TaBeB (C2/m)
functional: DFT-r2SCAN
bulk modulus: 252 GPa

TaCr2 (Fd-3m), (110) surface, no spin
functional: DFT (LDA)
surface energy: 3.67 J/m²

dysprosium copper silicide (DyCu2Si2) (I4/mmm)
functional: DFT-r2SCAN
volume: 15.5 Å³ per atom

indium aluminum tin telluride (In2Al2SnTe4) (C2), temperature: 300
functional: r²SCAN+rVV10
lattice thermal conductivity in its best direction at 300 K by the Boltzmann equation in r2SCAN: 4.32 W/(m K)
mean lattice thermal conductivity with one isotope of each element at 300 K by the Boltzmann equation in r2SCAN: 3.74 W/(m K)
share of the heat-carrying phonons' scattering that is by four-phonon collisions at 300 K by the Boltzmann equation in r2SCAN: 8.0 %
free path beyond which half of the heat is carried at 300 K by the Boltzmann equation in r2SCAN: 137.5 nm
lattice thermal conductivity along a at 300 K by the Boltzmann equation in r2SCAN: 4.08 W/(m K)
lattice thermal conductivity along b at 300 K by the Boltzmann equation in r2SCAN: 3.19 W/(m K)

LiAl2AsSe2 (I-4m2)
functional: TASK
calculated excess of the least direct gap over the band gap in TASK: 0.08 eV

ZnBe5Te6 (P3m1)
functional: DFT-r2SCAN
density: 5.13 g/cm³
energy above competing phases: 18 meV/atom
cohesive energy: 3.31 eV/atom

thorium technetium carbide (ThTc3C) (Pm-3m)
functional: r²SCAN+rVV10
shear modulus: 106 GPa
Young's modulus: 276 GPa

tungsten germanide (WGe2) (Pnma), no spin
functional: DFT-r2SCAN
volume: 15.7 Å³ per atom

cubic spinel ZnIn2O4(310)
functional: DFT-r2SCAN
remark: may be polar
surface energy: 1.34 J/m²

Li2CaNb4O8 (P2/m)
functional: DFT-r2SCAN
density: 5.61 g/cm³
energy above competing phases: 29 meV/atom
cohesive energy: 6.31 eV/atom

K2Cu3(SeO3)4 (P-1), temperature: 300
functional: Boltzmann equation in r²SCAN+U
remark: without scattering by spins
mean lattice thermal conductivity in r2SCAN+U at 300 K: 0.78 W/(m K)
lattice thermal conductivity in its worst direction at 300 K by the Boltzmann equation in r2SCAN+U: 0.49 W/(m K)
ratio of the best direction's lattice thermal conductivity to the worst's at 300 K by the Boltzmann equation in r2SCAN+U: 2.33

Li2Sr5Ca10Si4S18 (R-3m)
functional: DFT-HSE06
calculated least direct gap: 1.46 eV
calculated band gap with spin-orbit coupling: 1.44 eV

MgHfH4 (R-3m)
functional: DFT-PBEsol
formation energy: -0.41 eV per atom

tantalum vanadium cobalt silicide (TaVCo2Si2) (Pmc21)
functional: DFT-r2SCAN
volume: 12.4 Å³ per atom

potassium selenide (KSe2) (Cmc21)
functional: r²SCAN+rVV10
density: 3.57 g/cm³
energy above competing phases: 47 meV/atom
cohesive energy: 2.87 eV/atom

GdB3O6 (Cc)
functional: DFT-r2SCAN
net magnetic moment: 0.00 μB per atom

CaNi2O4 (P21/m)
functional: DFT-r2SCAN
volume: 11.2 Å³ per atom

ScAsTe3 (Pnma), temperature: 600, bands: hse06, carriers: holes, doping: 19
functional: strained cells' stresses (r²SCAN+rVV10)
longitudinal modulus, as AMSET was given it: 44 GPa

zinc nickel titanium oxide (Zn2NiTi3O9) (P-3)
functional: DFT-r2SCAN
density: 5.18 g/cm³
energy above competing phases: 17 meV/atom
cohesive energy: 5.74 eV/atom

Co-Ni-Ga compound Co6Ni9Ga (R-3m), (0001) facet
functional: DFT-r2SCAN
surface energy: 2.01 J/m²

Ti5Ge2Si (I4/mcm)
functional: DFT-r2SCAN
calculated band gap: 0.00 eV

W4Re2C5 (P63/mmc), no spin
functional: DFT-r2SCAN
formation energy: -0.14 eV per atom

Mg2Sb3(BF4)4F9 (P3)
functional: r²SCAN+rVV10
net magnetic moment: 0.00 μB per atom

manganese iron silicide (MnFeSi2) (P21), (210) facet
functional: DFT-r2SCAN
surface energy: 1.89 J/m²

ordered Cd0.4Zn0.6In0.4Ga0.6AsS (Pmm2)
functional: DFT-r2SCAN
volume: 23.4 Å³ per atom

scandium zirconium sulfide (Sc2ZrS5) (C2/m)
functional: a learned potential, at 300 K with vibrations, on a structure that the potential relaxed and DFT didn't
volume at 300 K with vibrations by a learned potential: 22.11 Å³ per atom

cesium vanadium tungsten sulfide (CsVW2S6) (P-62m)
functional: DFT-HSE06
calculated least direct gap: 1.68 eV
calculated band gap with spin-orbit coupling: 1.51 eV

RbBaSnNbO6 (F-43m)
functional: G0W0 with the Bethe-Salpeter equation (from r²SCAN)
calculated optical gap by G0W0 and the Bethe-Salpeter equation: 4.13 eV
energy of the lowest direct exciton by G0W0 and the Bethe-Salpeter equation: 4.18 eV
calculated binding energy of the exciton that the optical gap counts: 0.84 eV

Ta2SiO6(100) (P42/mnm)
functional: DFT-r2SCAN
surface energy: 1.69 J/m²

Ga2Te (P42/ncm)
functional: r²SCANh
calculated band gap: 0.95 eV

Sr3V3Mo4S14F3 (Pm), no spin
functional: DFT-r2SCAN
volume: 19.5 Å³ per atom

strontium platinum antimonide (SrPtSb) (P-6m2)
functional: DFT-r2SCAN
least plasma energy over polarisations: 2.85 eV
ratio of the second-greatest to the greatest of the three principal plasma energies: 1
share of sunlight that a flat surface absorbs: 51 %
transmittance of daylight through a film 10 nm thick: 59 %
plasmonic quality −ε1/ε2 at 633 nm: 0.42
reflectance at 633 nm: 50 %